Calculated properties

amorphous In-Ga-Zn oxide (In:Ga:Zn = 2:1:1), Ga atom (bonded to 4 O; 3.82 Å from the defect) at interstitial H (charge +1; as a hydroxyl; nearest metals Ga at 2.4 Å, In at 2.7 Å, In at 2.8 Å, Ga at 2.9 Å and Zn at 3.0 Å) by HSE06 on r2SCAN geometries (remark: such values missed their lab check; a learned potential made the glass) → C_Q (e²qQ/h) of ⁷¹Ga 8.4 MHz
O-site N dopant in amorphous InGaZnO (In/Ga/Zn = 1/4/1), charge +1, as N bonded to an O, with O bonded to Ga at 1.87 Å, Ga at 1.99 Å, and N bonded to Ga at 1.88 Å, Ga at 1.96 Å, Zn at 2.13 Å by r2SCAN (remark: a learned potential made the glass) → O–N distance 1.493 Å, highest harmonic vibrational frequency of the defect atoms (host fixed) 873 cm-1, Bader charge on that O atom -0.93 e, Bader charge on that N atom -0.90 e
interstitial F in amorphous In-Zn oxide (In:Zn = 1:1), at a site where it rests at charge -1 as a fluoride ion, with F bonded to Zn at 2.04 Å, In at 2.10 Å, Zn at 2.11 Å, Fermi level at the conduction band minimum, against ½F2 by r2SCAN (remark: a learned potential made the glass; not checked against measurements; one site in one model) → E_form, charge state -1 -3.24 eV
amorphous In2O3 with one O atom replaced by N, charge 0, with N bonded to In at 2.15 Å, In at 2.18 Å, In at 2.21 Å, In at 2.61 Å by r2SCAN (remark: a learned potential made the glass) → Bader charge on that N atom -1.14 e
vacuum-separated Hf0.5Zr0.5O2 (001) slab containing 6 cation planes and constructed from the non-centrosymmetric orthorhombic structure (space group Pca2_1), polar axis along c, alternating Hf/Zr layers, 1 F⁻ added to the positive face and 1 F substituted for O on the negative face per 1×2 cell (53 Å²) by one-shot HSE06 on r2SCAN+rVV10 orbitals and geometries (remark: not checked against measurements) → energy of the uncleaved crystal above the bulk monoclinic phase (space group P21/c) 66.7 meV per cation
amorphous InGaZnO4 (cooled at 3 K/ps), Zn atom (bonded to 5 O at 1.91 to 2.27 Å), defect-free, quenched sample 8 by LAK on r2SCAN geometries (remark: such values missed their lab check; a learned potential made the glass) → ⁶⁷Zn quadrupolar coupling constant C_Q 17.1 MHz
Al2O3, recoiling O atom, corundum structure, bonded to 4 Al, 190-atom cell at 0 K, kicked about 3° off [0001], 49° from pointing at a bonded neighbour, on a line that passes 0.3 Å from the O atom 4.3 Å ahead, one trajectory after a recoil of 35.7 eV by PBEsol on r2SCAN geometries (remark: not checked against measurements) → maximum potential energy along the trajectory relative to the perfect crystal 24.43 eV
Cr adatom on a freestanding 2H-WS2 monolayer by rev-vdW-DF2 (remark: not checked against measurements) → binding energy of the free neutral atom to the sheet (positive if bound) 1.09 eV
atomic Br on Br-precovered Mo(110) (3.6 Br/nm²), 1.12 nm² of surface per periodic cell by RPBE//rev-vdW-DF2 (remark: the same calculation in rev-vdW-DF2 missed its lab check on clean surfaces) → adsorption energy E_ads (negative = bound) -3.18 eV, ΔΔE_ads vs. clean surface (positive = weaker binding) 0.27 eV
substitution step from [BF(OH)2(H2O)] + HF to [BF2(OH)(H2O)] + H2O in water by r2SCAN-D4/SMD//B3LYP-D4 with 12 explicit outer waters (remark: not checked against measurements, and ωB97M-V/SMD's mean absolute error on binding constants is 1.8 log units) → base-10 logarithm of the equilibrium constant at 25 °C 3.1
methylated amorphous SiO2 (a model of SiOCH), with 2.8 Si-CH3 and 1.4 OH per nm², reaction OH* + Hthd → thd* + H2O (Hthd = 2,2,6,6-tetramethyl-3,5-heptanedione (enol)), 1.45 nm² cell, gas at 10 Pa by transition-state theory on optB88-vdW//r2SCAN+rVV10 (remark: r2SCAN+rVV10 missed its lab check on sticking probabilities; a higher saddle may lie on the way; one patch of a glass that a learned potential made; the slab may have a lower form) → Arrhenius E_a of the reaction from the adsorbed state at 250 °C 1.99 eV, decadic logarithm of the rate coefficient in s⁻¹ for reaction out of the adsorbed state at 250 °C -7.4, base-10 logarithm of the reactive sticking coefficient, 250 °C -14.3
diamond cubic Si in Fd-3m, In on Si's site next to interstitial Si, charge 0, spin 1/2, about Cs symmetry, nucleus: Si with 4 Si at 2.35 to 2.37 Å, 2.8 Å from the atom with the most spin by DD-PBE0 on HSE06 geometries (remark: probably depends on the cell's size) → spin density integrated over the atom's Voronoi cell 0.010 electrons
O at the coincidence boundary between Mo (110) and Ru (0001), area per solute 1.05 nm², surface cell ratio 15:16, relative rotation 24.7°, residual Ru strain 3% / 0.9% by r2SCAN (remark: this method missed its lab check; an idealized interface, with no sites tried inside the Ru) → Rice-Wang change in cleavage work per impurity atom (negative when embrittling), impurity left on the Ru side of the cleaved interface -1.93 eV, change in the Griffith work of interfacial separation due to the solute (solute on the Ru fracture surface) -0.29 J/m²
nickel monotelluride in R-3m by r2SCAN + Boltzmann transport with electron-phonon scattering (remark: this method missed its lab check on Hall coefficients for a constant mean free path; without dispersion, so weakly bound layers or chains may lie too far apart) → ordinary R_H (B ∥ a, B → 0, 295 K) 1.65 ×10⁻¹⁰ m³/C, normal Hall coefficient at 295 K in a weak magnetic field parallel to c (negative for n-type conduction) 3.68 ×10⁻¹⁰ m³/C, low-field ordinary Hall constant at 295 K, averaged over field directions (positive if hole-like) 2.33 ×10⁻¹⁰ m³/C, μ_Hall (295 K, e-ph scattering only, from direction-averaged quantities) 9.8 cm² V⁻¹ s⁻¹
vacant O site in amorphous In–Ga oxide (In:Ga = 1:1), N = 180 atoms, sample 1 by HISS + transition-state theory with r2SCAN prefactors (remark: a learned potential made the glass; not checked against measurements; the highest saddle's energy is only estimated) → trap-limited defect diffusivity at 100 °C as log10(D in cm²/s), E_F at the CBM, trapping in charge state 0 -25.8, trap-limited defect diffusivity at 200 °C as log10(D in cm²/s), E_F at the CBM, trapping in charge state 0 -20.7, trap-limited defect diffusivity at 300 °C as log10(D in cm²/s), E_F at the CBM, trapping in charge state 0 -17.4, trap-limited defect diffusivity at 400 °C as log10(D in cm²/s), E_F at the CBM, trapping in charge state 0 -15.0
tetragonal Hf0.5Zr0.5O2 (P42/nmc) whose cation sites are 6.25% Al and 3.12% Si and whose O sites are 1.56% vacant for charge compensation, relaxed lattice parameters and positions (zero stress), one Zr15Hf14Al2SiO63 SQS, no configurational averaging by LDA (remark: not checked against measurements; the tetragonal cell is distorted, and is tetragonal only on average) → shortest edge length of the pseudo-cubic unit cell 4.996 Å, intermediate-length cell edge in the pseudocubic setting 5.019 Å, longest cell edge in the pseudocubic setting 5.131 Å
bare Ir(111), surface Ir atom (bonded to 9 Ir, and to C of the adsorbate; 0.1 Å above the adsorbate-free surface's top heavy atom) beside intact adsorbed Ru(EtCp)2, coverage 0.98 per nm² by RPBE ΔSCF on r2SCAN+rVV10 geometries (remark: its lab check passed, but had no case like this; partly dissociated, with a bond stretched by over 18%; at best metastable, as a reacted form is lower) → iridium 4f7/2 electron binding energy below the Fermi level after calibration against a single experimental peak 60.66 eV, Ir 4f7/2 core-level shift with respect to the substrate line -0.14 eV
decomposition of CH3Cl* into CH3* and Cl* over Ni/Si-terminated NiSi(010) (lattice constants ordered b < a < c) by rev-vdW-DF2 (remark: not checked against measurements) → energy of reaction with all species adsorbed separately -2.03 eV
the gas-phase dissociative ionization e⁻ + FeF(CO)2 → FeF(CO)⁺ + CO + 2 e⁻ by r2SCAN-D4//ωB97X-D3(BJ) (remark: not checked against measurements; a ground state's spin is unsure) → thermodynamic threshold (T = 0 K) 9.54 eV
the reaction (CH3)3CNH2* → CH3C(CH2)(CH3)NH2* + H* on Mo/N-terminated β-Mo2N(001) by r2SCAN+rVV10//rev-vdW-DF2 (remark: not checked against measurements) → energy of reaction with all species adsorbed separately -0.24 eV
amorphous phase of In-Ga-Zn-O with 4:2:3 cation stoichiometry, O atom (bonded to 1 In and 2 Zn at 1.86 to 2.02 Å), defect-free, melt-quenched sample 4 by LAK on r2SCAN geometries (remark: such values missed their lab check; a learned potential made the glass) → ¹⁷O QCC (C_Q) 4.70 MHz
m-hafnium(IV) oxide, La_Hf-H_i pair, spin state with total moment 1 μB for defect charge +1 and 0 μB for defect charge 0, metastable form of the defect at charge 0 by DD-r2SCAN (remark: such barriers missed their lab check, and real ones can be far lower) → E_b,n (classical, CC diagram, q = +1 before capture) 1.84 eV
3C-carborundum, Pt_C, in the q = +2 charge state by PBEsol (remark: from a small supercell, whose images affect the defect strongly) → Pt-Si bond length (4 nearest Si atoms) 2.23 Å, Pt–Si bond-stretching force constant (4 nearest Si neighbours) 15.5 eV/Å²
the gas-phase dissociation ZnEtF → ZnF + C2H5 by PBE0-D3(BJ)//ωB97X-D3(BJ) (remark: not checked against measurements) → bond dissociation energy at 0 K 2.88 eV
gaseous Ge(iPr)Cl3, name: trichloro(isopropyl)germane by binary-encounter-Bethe (BEB) theory on Hartree-Fock orbitals with an ωB97M-V threshold (remark: not checked against measurements) → total EI cross section (100 eV) 18.7 Å², total EI cross section (200 eV) 14.6 Å², total EI cross section (500 eV) 8.42 Å², total EI cross section (1000 eV) 5.06 Å²
Ni in Fm-3m, adsorbed atomic O on the (111) surface, unreconstructed, with the A step (close-packed, with a square microfacet), on the vicinal (557) surface with terraces 12.0 Å wide, one O per 7.3 Å of step by PBEsol (remark: not checked against measurements) → terrace-to-step segregation energy (lowest-energy site on each, positive for enrichment at steps) 0.18 eV, step energy change Δβ per unit length (O moved from terrace to step) -25 meV/Å, log10 of the step-to-terrace site occupancy ratio (most stable site of each, dilute Boltzmann estimate at 25 °C) 3.1, log10 of the step-to-terrace site occupancy ratio (most stable site of each, dilute Boltzmann estimate at 200 °C) 1.9, log10 of the step-to-terrace site occupancy ratio (most stable site of each, dilute Boltzmann estimate at 400 °C) 1.4
gas-phase silylation reaction AlH(CH3)2 + Si2Cl6 → AlH(SiCl3)(CH3) + SiCl3CH3 by transition-state theory with Eckart tunneling on PBE0-D3(BJ)//ωB97X-D3(BJ) (remark: not checked against measurements) → log10 of the bimolecular rate constant in cm³/(molecule·s) at 100 °C (high-pressure limit) -27.8, log10 of the bimolecular rate constant in cm³/(molecule·s) at 200 °C (high-pressure limit) -25.2, log10 of the bimolecular rate constant in cm³/(molecule·s) at 300 °C (high-pressure limit) -23.5, log10 of the bimolecular rate constant in cm³/(molecule·s) at 400 °C (high-pressure limit) -22.3
solid Al2(NEt2)2(tBu)2Cl2, molecular crystal (hypothetical), prototype: Ga analogue, space group: P-1, f.u. per primitive cell: 1 by rev-vdW-DF2 → average aluminum–chlorine bond length 2.180 Å, average aluminum–carbon bond length 1.999 Å, average aluminum–nitrogen bond length 1.977 Å, intermolecular d_min(Cl···H) 2.92 Å, shortest H···H contact between neighboring molecules 2.30 Å, intermolecular d_min(Cl···C) 3.59 Å
hydroxylated monoclinic ZrO2(-111), with 4.5 bridging OH per nm², reaction MoOCl4 → MoOCl3* + Cl*, 1.33 nm² cell by rev-vdW-DF2//r2SCAN+rVV10 (remark: not checked against measurements; other bonds change too) → reaction energy before product desorption, relative to the separated reactants -2.09 eV
gaseous tetraethoxohafnium (Hf(OEt)4), C atom (bonded to 2 H, O and C; one of 4 alike), isolated gas-phase molecule by HSE06 ΔSCF on r2SCAN+rVV10 geometries (remark: its lab check passed, but lacked some of these elements) → E_B(C 1s) (E_vac = 0, calibrated to one experimental line) 291.86 eV, C 1s XPS peak shift in binding energy, referenced to C with 4 bonded H neighbours in CH4 vapour 1.02 eV
H interstitial at the interface of coherently strained Si0.75Ge0.25 on Si(001), 4.1 Å into Si from interface 1, 2 Si bonds at q = +1, 1 Si bonds at q = -1 by HSE06 (remark: one site in one model; its depth differs with its charge; this method missed its lab check; includes rebonding) → 1D configuration coordinate offset ΔQ, charge states +1/-1 5.0 amu^½ Å
surface reaction MoO(ads) → Mo(ads) + O(ads) on Si-terminated t-MoSi2(112), t = tetragonal by harmonic transition-state theory on rev-vdW-DF2 (remark: this method missed its lab check on barriers; the saddle has no imaginary mode on a rigid slab; a much lower path may exist) → log10 of the forward rate constant in s⁻¹ at 200 °C 0.6, log10 of the forward rate constant in s⁻¹ at 300 °C 2.7, log10 of the forward rate constant in s⁻¹ at 400 °C 4.2, log10 k_b (s⁻¹ per site, unit coverages) at 300 °C 6.6